Calculated properties

| crystal | space group | case | method | result |
|---|---|---|---|---|
| Mg2(BO3)F | Pnma | - | r2SCAN meta-GGA | temperature coefficient of the band gap at 300 K -1.10 meV/K; band gap ZPR -1116 meV; band-gap renormalisation ΔEg at T = 300 K -1284 meV; band gap shift ΔEg at 300 K relative to 0 K -168 meV; mean ε∞ 2.50 |
| RbPdAlF6 | Pnma | - | r2SCAN meta-GGA | first moment of the normalized rubidium partial phonon density of states 61 1/cm; first moment of the normalized palladium partial phonon density of states 161 1/cm; first moment of the normalized aluminum partial phonon density of states 464 1/cm; first moment of the normalized fluorine partial phonon density of states 308 1/cm |
| Li3BS3 | Pnma | at 600 K | r2SCAN meta-GGA | median phonon MFP for thermal transport 12 nm; median heat-carrier speed 2.5 km/s; median τ of heat-carrying phonons 4.5 ps |
| BaH2TeO2F4 | Pmn21 | - | r2SCAN meta-GGA | root-mean-square displacement of fluorine atoms along a at 298 K 0.153 angstrom; rms displacement of F along the b axis at 298 K 0.149 angstrom; root-mean-square displacement of fluorine along the c axis at 298 K 0.150 angstrom |